First-principles data

Ge, Ga–S defect pair (Ga_Ge–S_Ge), at the measured lattice, charge 0, spin 1/2, about C3v symmetry, nucleus: Ge with 4 Ge at 2.45 to 2.46 Å, 2.45 Å from the atom with the most spin, mean of 6 alike by PBEsol on HSE06 geometries (remark: the cell is far too small for this state; sensitive to the k-mesh) => net spin within the atom's Voronoi cell 0.012 electrons
baddeleyite-type HfO₂, Sr–H defect pair (Sr_Hf–Hᵢ), charge 0, spin 1/2, about C1 symmetry, nucleus: Hf with 7 O at 2.04 to 2.23 Å, 3.06 Å from the atom with the most spin by HSE06 (remark: this charge is never the stable one) => net spin within the atom's Voronoi cell -0.004 electrons, N_d↑ − N_d↓ in the atom's PAW sphere -0.003 electrons